{"compound": "GeS", "system": "sheet", "method": "r2SCAN", "theoretical direct band gap [eV]": 2.041}
{"compound": "Mg₃CdO₄", "space_group": "Cm", "system": "under +5.4% shear between [010] and [001]", "method": "LDA", "theoretical direct band gap [eV]": 1.691}